a polar o-phase (Pca21) Hf0.5Zr0.5O2 (011) film with 8 layers of metal ions and vacuum on both sides (polar axis c, Hf and Zr in alternate planes, 1×2 cell, with 1 × (O²⁻ added on the positive face and O²⁻ taken off on the negative face) per 75 Å² cell) was studied in r2SCAN+rVV10 (remark: not checked against measurements), where its surface stress along the cell's 5.25 Å edge (positive if tensile) equals -0.57 N/m, its surface stress perpendicular to the cell's 5.25 Å edge (positive if tensile) equals 5.20 N/m and its magnitude of the shear surface stress along the cell's 5.25 Å edge equals 0.21 N/m.
a slab model of the monoclinic HfO2 (110) surface (P21/c, free-standing, 8 cation layers) (with 1 × (3 O replaced by 2 N) on each face per 38 Å² cell) was studied in r2SCAN+rVV10 (remark: not checked against measurements), where its surface stress along the cell's 5.25 Å edge (positive if tensile) equals -1.40 N/m, its surface stress perpendicular to the cell's 5.25 Å edge (positive if tensile) equals 1.92 N/m and its magnitude of the shear surface stress along the cell's 5.25 Å edge equals 0.08 N/m.